Rb2NaIn3Br6 (C2/m)
functional: r²SCAN+rVV10
theoretical band gap: 2.73 eV

intermetallic Sr3Pd2Bi4 (C2/m)
functional: r²SCAN+rVV10
ΔEf: -0.75 eV/atom

zinc nickel manganese oxide ZnNiMnO4 (P4122)
functional: r²SCAN+U
energy above the convex hull: 0.0 meV atom⁻¹
density: 5.69 g cm⁻³

Mo2RuAl (Immm)
functional: r2SCAN meta-GGA
remark: metallic, and in good metals electrons carry most of the heat
Wiedemann–Franz electronic thermal conductivity at 300 K: 63 W/mK
bulk modulus divided by modulus of rigidity: 1.89
longitudinal speed of sound: 6.77 km s⁻¹
shear wave velocity: 3.77 km s⁻¹
mean sound speed: 4.20 km s⁻¹
θD: 513 K
lower limit of lattice thermal conductivity: 1.3 W/mK

scandium zirconium aluminum nitride ScZr2AlN (P4/mmm)
functional: r2SCAN meta-GGA
mean interband ε″ (800–2500 nm): 19

K2ZrTe3O12 (R-3m)
functional: HSE06 hybrid DFT
theoretical direct gap Eg^dir: 4.04 eV
theoretical band gap including spin-orbit coupling: 3.57 eV
theoretical Eg^dir (with SOC): 4.04 eV

rubidium ruthenium oxide Rb3Ru2O8 (R-3m)
functional: HSE06 hybrid DFT
theoretical direct gap Eg^dir: 0.21 eV

intermetallic CaPt2ZnAl (I-4m2)
functional: r2SCAN meta-GGA
bulk elastic modulus: 108 GPa